Computed values

SiH3CH3 adsorbed on Co-precovered (5.4 nm⁻²) Si-terminated CoSi2(111), slab cell with a surface area of 1.12 nm² | rev-vdW-DF2 (remark: an adsorbed state may be short-lived; it may split as it lands) | minimum adsorbate–surface Si–Co distance: 2.35 Å | shortest bond from adsorbate Si to surface Si: 2.84 Å | minimum adsorbate–surface H–Co distance: 1.53 Å | maximum C-H bond length within the adsorbate: 1.12 Å | intra-adsorbate C–Si bond length: 1.90 Å | maximum Si-H bond length within the adsorbate: 1.86 Å